First-principles data

Formula & Symmetry & Case & Theory & Remark & Result \\
\hline
C & - & sheet, -2% uniaxial strain in its plane, at right angles to a shortest lattice vector & GFN1-xTB (tight binding) & - & energy relative to the unstrained cell 11.60 meV/atom; uniaxial stress, positive in tension -7.157 N/m \\
VMoCo$_{2}$Si$_{2}$ & Pmn2$_{1}$, no. 31 & (001) in-plane biaxial strain of -1.5% & PBEsol & doubtful & energy relative to the unstrained cell 7.530 meV/atom \\
Sr$_{3}$Ca$_{3}$Au$_{2}$Hg$_{2}$ & Amm2, no. 38 & (001) in-plane biaxial strain of +2% & PET-OMAD-S (machine-learned potential) & - & energy relative to the unstrained cell 3.779 meV/atom; mean in-plane stress, positive in tension 0.993 GPa \\
Pb4SSe3 & I4/mmm & +0.75% uniaxial strain along [001] & GFN1-xTB (tight binding) & - & energy relative to the unstrained cell 1.281 meV/atom; uniaxial stress, positive in tension 2.128 GPa \\
InAlSb2 & Pmn21 & -1.5% biaxial strain in the (100) plane & PBE & - & energy relative to the unstrained cell 4.009 meV/atom; mean in-plane stress, positive in tension -1.298 GPa \\
ZrTi$_{3}$O$_{8}$ & C222, no. 21 & (010) in-plane biaxial strain of +2.4% & GFN1-xTB (tight binding) & - & energy relative to the unstrained cell 7.547 meV/atom; mean in-plane stress, positive in tension 4.618 GPa \\
Si$_{3}$GeO$_{8}$ & C2, no. 5 & under +3.38% shear between [010] and [001] & PBEsol & - & energy relative to the unstrained cell 2.838 meV/atom; shear stress 1.807 GPa \\
TiBiFe2O6 & R3 & +3% biaxial strain in the (0001) plane & CHGNet 0.3.0 (machine-learned potential) & - & energy relative to the unstrained cell 13.66 meV/atom; mean in-plane stress, positive in tension 6.018 GPa \\